bismuth platinate pyrochlore, (111) surface plane, top layer 3 O, then BiPt3, from the bulk band edges / hybrid DFT (HSE06) / conduction band minimum below the vacuum level: 3.1 eV
BaZnF4 [Cmc21], (010) surface, ending in F over F and Ba, from the bulk band edges / hybrid DFT (HSE06) / conduction band minimum below the vacuum level: 1.8 eV
rhombohedral Pb2ZrTiO6 (PZT 50/50) [R3m], (11-20) surface plane, top layer O, then half a layer of O and Pb2ZrTiO2, from the bulk band edges / DFT (r2SCAN) / conduction band minimum below the vacuum level: 2.0 eV
monoclinic LaCuMgSe3 [P21/m], (101) surface plane, top layer Se, then Mg, from the bulk band edges / DFT (r2SCAN) / conduction band minimum below the vacuum level: 4.1 eV
V3S5 [P1], (01-1) surface, ending in half a plane of V over 5 S, from the bulk band edges / DFT (r2SCAN) / conduction band minimum below the vacuum level: 4.9 eV
orthorhombic Pr3NS3 [Pnma], (100) surface plane, top layer S, then Pr, from the bulk band edges / DFT (r2SCAN) (remark: 4f levels left out) / conduction band minimum below the vacuum level: 3.4 eV
ZnSiSb2 [I-42d], (110) surface, ending in ZnSiSb2 over ZnSiSb2, from the bulk band edges / hybrid DFT (HSE06) / conduction band minimum below the vacuum level: 3.7 eV
monoclinic AgPO3 (silver metaphosphate) [P21/c], (10-1) surface plane, top layer O, then Ag, PO2, O and P, from the bulk band edges / hybrid DFT (HSE06) / conduction band minimum below the vacuum level: 3.8 eV
orthorhombic Ag2Ti2P2S11 [Pnma], (001) surface plane, top layer 2 S, then 2 Ag, from the bulk band edges / r2SCAN+rVV10 / conduction band minimum below the vacuum level: 5.0 eV
brookite TiO2 [Pbca], (010) surface, ending in O over Ti, from the bulk band edges / DFT (r2SCAN) / conduction band minimum below the vacuum level: 5.2 eV [experiment: TiO2 (rutile, P42/mnm): electron affinity 3.9 eV (approximate)]
monoclinic Ca2V2O7 (calcium pyrovanadate) [C2/m], (110) surface plane, top layer 2 O, then Ca, from the bulk band edges / DFT (r2SCAN) / conduction band minimum below the vacuum level: 3.6 eV
monoclinic C12H8Cl2FeN4 [P21/c], (010) surface plane, top layer Cl, then Fe, from the bulk band edges / r2SCAN+rVV10 / conduction band minimum below the vacuum level: 4.8 eV
Ba2SnS4 [P21/c], (110) surface, ending in Ba over S, from the bulk band edges / hybrid DFT (HSE06) / conduction band minimum below the vacuum level: 1.8 eV
orthorhombic Ga3Cl7 (trigallium heptachloride) [Pna21], (100) surface plane, top layer half a layer of Cl, then Cl, from the bulk band edges / r2SCAN+rVV10 / conduction band minimum below the vacuum level: 3.0 eV
CdI2-type magnesium iodide, (0001) surface plane, top layer I, then Mg, from the bulk band edges / hybrid DFT (HSE06) / conduction band minimum below the vacuum level: 2.5 eV
monoclinic Ag2Mg2SeO6 [C2/m], (001) surface plane, top layer half a layer of Ag, then 3 O, from the bulk band edges / hybrid DFT (HSE06) / conduction band minimum below the vacuum level: 1.5 eV
CoGeTe [Pbca], (010) surface, ending in Ge over Co, from the bulk band edges / DFT (r2SCAN) / conduction band minimum below the vacuum level: 4.7 eV
rhombohedral As2Te2S [R-3m], (0001) surface plane, top layer Te, then As, from the bulk band edges / r2SCAN+rVV10 / conduction band minimum below the vacuum level: 4.1 eV
olivine NaYGeO4, (101) surface plane, top layer half a layer of Na, then 3 O, from the bulk band edges / hybrid DFT (HSE06) / conduction band minimum below the vacuum level: 0.8 eV
tetragonal MgZnSn2As4 [I-4], (001) surface plane, top layer half a layer of As, then ZnSn, from the bulk band edges / r2SCAN+rVV10 / conduction band minimum below the vacuum level: 4.6 eV
triclinic K2H7P3O9 [P-1], (101) surface plane, top layer H (out of HO), then O, H, HO, P, O (out of HO) and P, from the bulk band edges / DFT (r2SCAN) / conduction band minimum below the vacuum level: 0.0 eV
C12H12CdN12 [P-1], (110) surface, ending in H over H and N, from the bulk band edges / r2SCAN+rVV10 / conduction band minimum below the vacuum level: 1.9 eV
Sr6Se5S [C2/m], (010) surface, ending in Sr2Se2 over Sr2SeS, from the bulk band edges / r2SCAN+rVV10 / conduction band minimum below the vacuum level: 2.4 eV
triclinic H5As3O10 (triarsenic acid) [P-1], (01-1) surface plane, top layer half a layer of H, then H and O, from the bulk band edges / r2SCAN+rVV10 / conduction band minimum below the vacuum level: 3.6 eV
monoclinic Sr2ScNbO6 [P21/c], (001) surface plane, top layer 2 O, then ScNb, from the bulk band edges / DFT (r2SCAN) / conduction band minimum below the vacuum level: 2.7 eV
monoclinic MnPdO4 [C2/m], (100) surface plane, top layer 2 O, then MnPd, from the bulk band edges / hybrid DFT (HSE06) / conduction band minimum below the vacuum level: 6.2 eV
monoclinic C12H12Cl4Cu2N6 [C2/c], (11-1) surface plane, top layer H (out of 3 H), then 2 H (out of 3 H) and 2 H, from the bulk band edges / r2SCAN+rVV10 / conduction band minimum below the vacuum level: 4.3 eV
orthorhombic SrGe2B2O8 [Pnma], (001) surface plane, top layer SrO3, then 2 B, from the bulk band edges / DFT (r2SCAN) / conduction band minimum below the vacuum level: 2.5 eV
monoclinic BaC2 (barium carbide) [C2/c], (31-1) surface plane, top layer BaC2, then BaC2, from the bulk band edges / hybrid DFT (HSE06) / conduction band minimum below the vacuum level: 2.0 eV
orthorhombic SiB3 (silicon triboride) [Imma], (010) surface plane, top layer half a layer of Si, then Si, from the bulk band edges / DFT (r2SCAN) / conduction band minimum below the vacuum level: 4.1 eV
orthorhombic Ba3SrO4 [Cmmm], (130) surface plane, top layer half a layer of BaSr, then O, from the bulk band edges / DFT (r2SCAN) / conduction band minimum below the vacuum level: 0.1 eV
orthorhombic Ba2Nb2O7 [Cmc21], (010) surface plane, top layer O, then BaO, from the bulk band edges / DFT (r2SCAN) / conduction band minimum below the vacuum level: 3.6 eV